amorphous phase of InGaZnO4 (270 K/ps quench), O atom (bonded to 2 In and 1 Ga; 3.46 Å from the defect) at an O vacancy holding one H (charge -1; as H on metal; the missing O was bonded to 1 In and 3 Zn; nearest metals In at 1.6 Å, In at 1.8 Å, Zn at 2.0 Å, Zn at 3.6 Å and In at 3.9 Å); HSE06 on r2SCAN geometries (remark: such values missed their lab check; a learned potential made the glass; metals trap two of the electrons, and in HSE06 such forms are almost never as stable as charge +1; includes a lasting rearrangement of the glass); ¹⁷O QCC (C_Q): 4.86 MHz